First-principles data

At the LDA+U level, a neutral O self-interstitial (Oᵢ) in NiCO₅ [P1] (cell size N_atoms = 35) (remark: doubtful: a missing or small moment may come from starting with too little spin, or none) shows a net spin magnetisation per cell of 9.999 Bohr magnetons.
According to r2SCAN, a neutral H interstitial in Na5H4F [R-3m] (30-atom cell) has a net spin magnetisation per cell of 1 Bohr magnetons and a largest atomic spin magnetic moment of 0.054 Bohr magnetons.
According to EV93, a neutral S vacancy in LaSF [P63/mmc] (24-atom cell) has a net spin magnetisation per cell of 0.004 Bohr magnetons and a largest atomic spin magnetic moment of 0.001 Bohr magnetons.
At the r2SCAN level, Cd substituting for Li in LiCaSb [Pnma] (1 in 8) (remark: doubtful) shows a net spin magnetisation per cell of 0.469 Bohr magnetons and a largest atomic spin magnetic moment of 0.040 Bohr magnetons.
According to r2SCAN+D3(BJ), a Sb-for-Hf substitution (Sb_Hf) (4-fold site) in ZrHfS₃Te [P2/m] (1 out of 4) (remark: doubtful) has a net spin magnetisation per cell of 0.375 Bohr magnetons and a largest atomic spin magnetic moment of 0.054 Bohr magnetons.
At the PBEsol level, a Pb-for-Y substitution (Pb_Y) in VYO₄ [Cmcm] (1 out of 6) shows a net spin magnetisation per cell of 1 Bohr magnetons and a largest atomic spin magnetic moment of 0.178 Bohr magnetons.
At the HSE06 level, neutral C at an interstitial site (Cᵢ) in InPt₆Cr [P4/mmm] (cell size N_atoms = 32) (remark: doubtful) shows a net spin magnetisation per cell of 13.44 Bohr magnetons.
At the PBEsol level, Sn substituting for P (next to 4 In) in In2Al3P5 [I-4m2] (1 in 25) (remark: doubtful: the moment doesn't fit the electron count, so bands are partly filled on this k-mesh) shows a net spin magnetisation per cell of 0.561 Bohr magnetons and a largest atomic spin magnetic moment of 0.078 Bohr magnetons.
According to PBEsol, a Cl-for-Se substitution (Cl_Se) (next to 1 Mg and 3 Zn) in ZnCd₂Mg₃Se₆ [P3m1] (1 out of 24) (remark: doubtful: the moment doesn't fit the electron count, so bands are partly filled on this k-mesh) has a net spin magnetisation per cell of 0.555 Bohr magnetons and a largest atomic spin magnetic moment of 0.037 Bohr magnetons.
According to r2SCAN, the neutral P vacancy (V_P) (site 2 of 7) in Ga₄B₃P₇ [Cm] (cell size N_atoms = 42) has a net spin magnetisation per cell of 1 Bohr magnetons and a largest atomic spin magnetic moment of 0.247 Bohr magnetons.
According to v2-sregTM, a Bi-for-Pd substitution (Bi_Pd) in PdSiS₃ [C2/m] (1 out of 6) (remark: doubtful) has a net spin magnetisation per cell of 0.001 Bohr magnetons and a largest atomic spin magnetic moment of 0.001 Bohr magnetons.
According to vdW-DF-C09, a Cr-for-Cu substitution (Cr_Cu) (4-fold site) in mcbirneyite (V₂Cu₃O₈) (1 out of 6) (remark: doubtful: the moment doesn't fit the electron count, so bands are partly filled on this k-mesh) has a net spin magnetisation per cell of 4.411 Bohr magnetons and a largest atomic spin magnetic moment of 3.192 Bohr magnetons.
At the PBEsol level, the neutral H vacancy (V_H) (site 2 of 2) in K₄H₂ClBr [P2/m] (cell size N_atoms = 32) shows a net spin magnetisation per cell of 1 Bohr magnetons and a largest atomic spin magnetic moment of 0.024 Bohr magnetons.
At the r2SCAN level, a Bi-for-Te substitution (Bi_Te) in SnK₂SeTe [P2₁/m] (25% Bi-doped) (remark: doubtful) shows a net spin magnetisation per cell of 1 Bohr magnetons and a largest atomic spin magnetic moment of 0.161 Bohr magnetons.
According to r2SCAN+D4, a Br-for-N substitution (Br_N) in zinc-blende GaN (1 out of 16) (remark: doubtful: the moment doesn't fit the electron count, so bands are partly filled on this k-mesh) has a net spin magnetisation per cell of 0.518 Bohr magnetons and a largest atomic spin magnetic moment of 0.016 Bohr magnetons.
At the B3LYP level, a Zn-for-Ag substitution (Zn_Ag) in Ni₂AgAsO₆ [R3] (1 out of 4) shows a net spin magnetisation per cell of 9 Bohr magnetons and a largest atomic spin magnetic moment of 1.721 Bohr magnetons.